DFT results

We ran DFT (PBEsol) on SrZrSi2O7 [C2] (+2% biaxial strain in the (001) plane, other dimensions held) (remark: without LO-TO splitting) and found that its highest Γ-point phonon frequency is 922 cm-1.
We ran DFT-LDA on InHCl [#139] (remark: doubtful: it relaxed to a cell whose proportions differ from the given one's by over 8%) and found that its frequency of the lowest Γ-point optical mode (negative values denote imaginary frequencies) is 33.85 cm-1.
When Al7As2Sb5 [#160] is calculated with MACE-MPA-0+D3(BJ) (machine-learned potential), the cell volume per atom is 27.0 Å³/atom.
When Fe6SnSi [P4/mmm] is calculated with DFT (PBEsol), the E_form is -0.14 eV atom⁻¹.
When LiNi2P2 [#139] (under biaxial strain of +3% in the (001) plane) is calculated with DFT (PBEsol), the theoretical band gap is 0.00 eV.
When Ba2SeH2 [I4/mmm] (-0.5% biaxial strain in the (100) plane) is calculated with r2SCAN+D3(BJ), the cell volume per atom is 23.7 Å³/atom.
When Ti6Mo2CuNi3 [#107] is calculated with r2SCAN meta-GGA, the E_form is -0.23 eV atom⁻¹.
We ran DFT (PBEsol) on Zn6SeSTe4 [I222] and found that its frequency of the lowest Γ-point optical mode (negative values denote imaginary frequencies) is 43.67 cm-1.